First-principles data

OFR2 run on Mg₃Y₃Au₂Al [No. 157] finished: electronic density of states near the Fermi level (within about 0.4 eV) = 0.599 states/eV per atom
HSE06 hybrid DFT run on Hf₄BiAsP₂ [No. 187] finished: electronic density of states near the Fermi level (within about 0.4 eV) = 0.205 states/eV per atom
HSE06 hybrid DFT run on Sr₂Rh₄Sn₃Sb [No. 21], point defect Pb(Sn) (5-fold site), 1 out of 9 finished: electronic density of states near the Fermi level (within about 0.4 eV) = 0.414 states/eV per atom
HSEsol run on Sr₃Ca₃V₄O₁₄ [No. 65] finished: electronic density of states near the Fermi level (within about 0.4 eV) = 0.227 states/eV per atom
DFT (PBEsol) run on WAl₅ [No. 182], point defect Pd(Al) (site 3 of 3), 1 out of 30 (remark: doubtful: the average over energy may be far from the value at the Fermi level itself, and can even change the other way) finished: electronic density of states near the Fermi level (within about 0.4 eV) = 0.260 states/eV per atom
r2SCAN+SOC run on BaCu₂Si [No. 166], point defect Si(Cu)×, 32 atoms per supercell finished: electronic density of states near the Fermi level (within about 0.4 eV) = 0.380 states/eV per atom
HSE12s run on La₃Rh₉B₂Ge [No. 164] finished: electronic density of states near the Fermi level (within about 0.4 eV) = 0.431 states/eV per atom
r2SCAN+SOC run on Pd₄Ag₃Te [No. 139] finished: electronic density of states near the Fermi level (within about 0.4 eV) = 0.423 states/eV per atom
r2SCAN meta-GGA run on Y₈CuSe₇ [No. 139], point defect P(Se) (site 2 of 2), 1 out of 14 finished: electronic density of states near the Fermi level (within about 0.4 eV) = 0.418 states/eV per atom
r2SCAN meta-GGA run on Sc₃Hf₂ZrIr₆ [No. 65] finished: electronic density of states near the Fermi level (within about 0.4 eV) = 0.507 states/eV per atom, E_mix (ref. ScHfIr₂ and ScZrIr₂, both P4/mmm) = 1.735 meV/atom
DFT-LDA run on AlB2 [P6/mmm], Au substituting for Al, 4.17% Au finished: electronic density of states near the Fermi level (within about 0.4 eV) = 0.135 states/eV per atom
DFT (PBEsol) run on LaAu₄Ga₃ [No. 123] finished: electronic density of states near the Fermi level (within about 0.4 eV) = 0.439 states/eV per atom
r2SCAN meta-GGA run on La₈Ge₃AsTe₄ [No. 166], point defect Se(Te) (site 2 of 2), 1 out of 8 finished: electronic density of states near the Fermi level (within about 0.4 eV) = 0.239 states/eV per atom
r2SCAN+rVV10 run on Pd₆CuGa [No. 123] finished: electronic density of states near the Fermi level (within about 0.4 eV) = 0.831 states/eV per atom
r2SCAN meta-GGA run on scandium monotelluride [No. 194] finished: electronic density of states near the Fermi level (within about 0.4 eV) = 0.664 states/eV per atom
r2SCAN meta-GGA run on titanium monosulfide [No. 187], point defect Cl(S), 1 out of 27 finished: electronic density of states near the Fermi level (within about 0.4 eV) = 0.283 states/eV per atom